Simulation summary

[harmonic transition-state theory on RPBE//rev-vdW-DF2] Si(CH3)(OH)* dissociation into SiCH3* and OH* on Ru(0001): log10(k1/s⁻¹), forward step, T = 200 °C = 4.8, log10(k1/s⁻¹), forward step, T = 300 °C = 6.3, log10(k1/s⁻¹), forward step, T = 400 °C = 7.3, log10 of the reverse rate constant in s⁻¹ at 300 °C, per site at unit coverages = 8.1
[DFT (r2SCAN)] diamond-cubic germanium, substitutional Pt atom, net spin 0 μB at charge 0 and 1 μB at charge -1 (remark: the spin is unsure; other motions may carry the capture; the carrier changes its orbital on the way; such barriers missed their lab check, and real ones can be far lower): Marcus hole-capture barrier, q = -1 = 0.57 eV
[DFT (r2SCAN)] amorphous In-Ga-Zn oxide (In:Ga:Zn = 1:3:2), Ga atom (bonded to 4 O; 3.71 Å from the defect) at an O vacancy holding two H (charge +2; as one H on metal and a hydroxyl; the missing O was bonded to 2 In and 1 Ga; nearest metals Ga at 1.9 Å, In at 2.1 Å, In at 2.2 Å, Ga at 3.2 Å and Ga at 3.2 Å) (remark: not checked against measurements; a learned potential made the glass; without the cell's charged background, about 0.2 eV higher per unit of positive charge; with the core hole its sign may differ): Ga 1s BE shift (initial state only) vs. mean Ga BE of the defect-free film = 0.19 eV, defect-induced initial-state shift in the Ga 1s binding energy of the same atom = 0.27 eV
[r²SCAN + Landauer transport] B at the Σ5 (310)[001] symmetric tilt grain boundary in fcc Ir, interstitial, 1.07 solute atoms per nm² (remark: this method missed its lab check on pure metals' clean boundaries; may not be converged): ΔγGB (specific resistance change from the clean GB) = -0.001 fΩ m², specific resistance (resistance × area) = 0.788 fΩ m², mean electron reflectivity = 61.7 %, area-normalised Landauer conductance, G/A = 0.7832 ×10¹⁵ S/m²
[rev-vdW-DF2//r²SCAN+rVV10] Si(111) with one H bonded to every outermost Si atom, etch step (*Si)SiF3 + H2O(g) → *SiH + SiF3(OH)(g) (H2O breaking the last Si-Si back bond), 1.15 nm² cell (remark: r2SCAN+rVV10 missed its lab check on barriers): intrinsic activation energy (relative to the adsorbed reactant) = 1.48 eV, ETS relative to the separated reactants = 1.30 eV, reverse activation barrier relative to the adsorbed products = 2.26 eV, overall energy barrier, desorption included (largest energy rise from any state to any later state) = 1.48 eV
[DFT (r2SCAN)] amorphous InGaO_x (In/Ga = 1/1), Ga atom (bonded to 4 O; 3.69 Å from the defect) at an O vacancy (charge +2; the missing O was bonded to 4 In; nearest metals In at 2.1 Å, In at 2.2 Å, In at 2.5 Å, In at 2.7 Å and Ga at 3.7 Å) (remark: not checked against measurements; a learned potential made the glass; without the cell's charged background, about 0.2 eV higher per unit of positive charge; with the core hole its sign may differ): Ga 1s BE shift (initial state only) vs. mean Ga BE of the defect-free film = 0.10 eV, defect-induced initial-state shift in the Ga 1s binding energy of the same atom = -0.09 eV
[transition-state theory on optB88-vdW//r²SCAN+rVV10] hydroxylated m-ZrO2(-111) surface (4.5 bridging OH/nm²), reaction HfCp2Me2 → Hf(C5H5)2Me* + Me* (HfCp2Me2 = bis(cyclopentadienyl)dimethylhafnium), 1.33 nm² cell, gas at 10 Pa (remark: r2SCAN+rVV10 missed its lab check on sticking probabilities; a lower path may exist; includes a rearrangement of the surface; with estimated vibrations): log10 of the first-order rate constant for reaction of the adsorbed species, in s⁻¹, at 250 °C = 6.6
[hybrid DFT (HSE06)] polar orthorhombic (Pca21) ZrO2 with Al on 12.5% of the cation sites, Ti on 6.25% of the cation sites and compensating vacancies on 3.12% of the O sites, stress-free, one quasi-random Zr26Al4Ti2O62 cell (remark: not checked against measurements; the polar phase is strongly distorted; uncertain, as one strain is very soft): bulk modulus (Voigt–Reuss–Hill average) = 79 GPa, polycrystalline shear modulus in the Hill approximation = 38 GPa
[r²SCAN+rVV10] wurtzite AlN doped with 8.33% In on the cation sites, (0001) film at -2% biaxial strain, one quasi-random Al44In4N48 cell: ECN of Al = 4.0, mean bond length around Al = 1.876 Å, ECN of In = 4.0, mean bond length around In = 2.086 Å, ECN of N = 3.9, mean bond length around N = 1.884 Å
[r²SCAN with HSE06 band edges] wurtzite aluminium nitride (P6_3mc, #186), Co atom occupying an Al lattice site (remark: this method missed its lab check on levels): E_ZPL (electron capture, initial charge 0) = 3.11 eV, relaxation energy E_rel (electron capture, initial charge 0) = 0.59 eV, average phonon energy ⟨ħω⟩ for electron trapping at a defect of charge 0 = 88 meV, S (Huang–Rhys, lower bound) for e⁻ capture at q = 0 = 6.7, classical barrier for nonradiative electron capture in the 0 charge state = 2.70 eV, PL FWHM (300 K, electron capture, initial charge 0) = 0.56 eV
[LAK ΔSCF on r²SCAN geometries] InGaZnO4 (amorphous, low density, 5.24 g/cm³), O atom (neighbours Ga at 1.87 Å (which has 4 O), In at 2.06 Å (4 O), Zn at 2.14 Å (4 O); 2.46 Å from the defect) at an O vacancy (charge +2; the missing O was bonded to 2 Ga and 1 Zn; nearest metals Zn at 1.7 Å, Ga at 2.6 Å, Ga at 2.8 Å, Ga at 3.6 Å and Ga at 3.7 Å) (remark: not checked against measurements; a learned potential made the glass; includes a lasting rearrangement of the glass; without the cell's charged background, about 0.2 eV higher per unit of positive charge): O 1s core-level binding energy shift relative to the O average in the defect-free film = 0.95 eV
[DFT (r2SCAN)] the hcp Ru(0001) / 6 atomic planes of O-terminated rutile RuO2(100) / hcp Ru(0001) junction, listed from the bottom up, matched at 12:5:12 surface cells, strained by up to 3%, close-packed rows parallel (remark: an idealized interface; a layer is distorted or partly rebuilt): d_int (lower Ru to RuO2) = 1.60 Å, smallest ruthenium-oxygen distance between the lower Ru and the RuO2 = 2.03 Å, shortest Ru-Ru distance (between the lower Ru and the RuO2) = 2.52 Å